| Formula | Case | Theory | Remark | Energy relative to the polar phase [meV per 8-atom cell] |
|---|---|---|---|---|
| two-dimensional NbOBr₂ monolayer with the NbOI₂-type lattice | in a form with the cell's two metals shifted opposite ways, on its own relaxed lattice | r²SCAN+rVV10 | not checked against measurements | 3.78 |
| an NbOI2-type monolayer of NbOCl2 | at +4% biaxial strain, in a form with the cell's two metals shifted opposite ways, on the polar form's lattice | LDA | not checked against measurements | 12.21 |
| an NbOI2-type monolayer of NbOI2 | at +2% strain along the metal-oxygen chain axis with the other axis held, in a form with no polar shift, on the polar form's lattice | LDA | not checked against measurements | 26.70 |